First-principles data

Crystal	Space group	System	Method	Remark	Result
Ir2PdAl3	P4/mmm	at the lattice parameters of Ir2PdGa3	HSE12+SOC	-	density of states within about 0.2 eV of the Fermi level 0.132 states/eV per atom
TaMoSi	Fmmm	-	HISS	-	density of states within about 0.2 eV of the Fermi level 0.544 states/eV per atom
Mn4Pd4Ge	I4/mmm	-	PBEsol+SOC	not the ground state	density of states within about 0.2 eV of the Fermi level 0.736 states/eV per atom; largest spin moment on one atom 3.697 μB; largest orbital moment on one atom, in size 0.023 μB
WVS3Te	P3m1	-	HSE06+D3(BJ)	-	density of states within about 0.2 eV of the Fermi level 0.091 states/eV per atom; spin polarisation near the Fermi level 45.76 %; shear modulus (Hill average) 49.16 GPa; Young's modulus (Hill average) 118.8 GPa; elastic constant C11 204.7 GPa; elastic constant C12 34.27 GPa
WV	Fd-3m	-	r2SCAN+SOC	-	density of states within about 0.2 eV of the Fermi level 0.924 states/eV per atom
TaSe2	R-3m	biaxially strained by +3% in the (0001) plane	r2SCAN+D3(BJ)	-	density of states within about 0.2 eV of the Fermi level 0.628 states/eV per atom; mean Fermi velocity 4.487 10⁵ m/s; energy relative to the unstrained cell 19.23 meV/atom; mean in-plane stress, positive in tension 4.332 GPa
Sr2EuAl	P4mm	-	HISS	-	density of states within about 0.2 eV of the Fermi level 0.564 states/eV per atom; spin polarisation near the Fermi level -9.99 %; shear modulus (Hill average) 13.47 GPa; Young's modulus (Hill average) 32.12 GPa; elastic constant C11 38.77 GPa; elastic constant C12 4.49 GPa
Na2IrNi	R3m	-	r2SCAN+rVV10	-	density of states within about 0.2 eV of the Fermi level 0.637 states/eV per atom; mean Fermi velocity 2.108 10⁵ m/s; spin polarisation near the Fermi level -67.29 %; largest spin moment on one atom 0.782 μB